Formula & Space group & Case & Theory & Remark & Total magnetic moment per atom [μB/atom] & measured \\
\hline
VZrCrRu & P4mm & same cell size and shape as TaZrCrRu & rev-vdW-DF2 & - & 0.2 & - \\
PdNiCuSi & I-4m2 & on the lattice of PdNiCuGa & rMS-RPBEl & - & 0.0 & - \\
ReNb2ZrS8 & No. 156 & +1.6% equibiaxial strain in (0001), other strain components zero & vdW-DF & doubtful: a missing or small moment may come from starting with too little spin, or none & 0.0 & - \\
Co3Si & Pm-3m & +1.5% biaxial strain in the (111) plane, other dimensions held & HISS & - & 1.2 & - \\
Sr$_{2}$RuZnO$_{6}$ & I4/m & - & HSE06 & - & 0.2 & - \\
L12 VPt$_{3}$ & - & uniaxially strained by -1.5% along [001] & r2SCAN+SOC & - & 0.3 & unstrained VPt3 (Cu3Au type, Pm-3m): saturation moment per atom = 0.0253 μB (atomically ordered) \\
Ir$_{4}$Co & R$\bar{3}$m & - & PBEsol+SOC & - & 0.3 & - \\
Ba$_{3}$CaFeRuO$_{9}$ & P3m1 & - & v2-sregTM & - & 0.4 & - \\
Pd$_{2}$Ni & I4/mmm & uniaxially strained by +2% along [001] & HSE06 & - & 0.6 & - \\
Nb$_{3}$CrC$_{4}$ & Pm$\bar{3}$m & biaxial ε$_{∥}$ = -2%, (001) plane & HSE06 & - & 0.3 & - \\
Fe$_{7}$Pd & Im$\bar{3}$m & - & LAK & - & 2.5 & - \\
NbVRh2Pt2Zn2 & C222 & - & WC & - & 0.1 & - \\